Crystal	System	Method	Remark	Impurity segregation energy with respect to a substitutional lattice site in bulk RuAl (negative if bound) [eV]
Cu substituting for Al at the Σ7 (321)[-111] symmetric tilt grain boundary in CsCl-type RuAl	substituting on the most open Al site, one solute atom per 1.00 nm²	r²SCAN	not checked against measurements	-0.26